Task: estimate the SG4 result for Cr₃As (Pm-3n, #223).
Answer: density of states within about 0.4 eV of the Fermi energy 0.876 states/eV per atom

Q: What does DFT-HSE06 give for Co_Pd in CuPdHf (P4/nmm, #129) (1 in 8)?
A: The density of states within about 0.4 eV of the Fermi energy is 0.286 states/eV per atom.

Task: estimate the DFT-r2SCAN result for a thin (110)-oriented layer of Zn₄AgLa₅ (about 8 Å thick).
Answer: density of states within about 0.2 eV of the Fermi energy 0.863 states/eV per atom

Task: estimate the DFT (LDA) result for YMg₅Ca₂ (I4/mmm, #139) (remark: doubtful: it includes the strain energy of another functional's geometry).
Answer: formation energy -0.09 eV atom⁻¹

Q: What does DFT-r2SCAN give for Sr2MgAu3Ga4 (P-4m2)?
A: The density of states within about 0.4 eV of the Fermi energy is 0.456 states/eV per atom.

Task: estimate the rMS-RPBEl result for the (110) surface of Au3Ag2 (I4/mmm) (8.1 Å film) (remark: doubtful).
Answer: density of states within about 0.2 eV of the Fermi energy 0.273 states/eV per atom

Task: estimate the DFT-PBEsol result for Ti₂FeKO₆ (C2/c, #15) (remark: not the ground state).
Answer: largest on-site spin moment 3.581 Bohr magnetons

Task: estimate the MACE-MPA-0 (machine-learned potential) result for Mn2Zr2CGe2 (I4/mmm).
Answer: arithmetic mean of the Voigt and Reuss shear moduli 81.02 GPa, Hill-averaged Young's modulus 199.6 GPa, C11 215.2 GPa, C12 90.24 GPa, C13 51.09 GPa and C33 305.4 GPa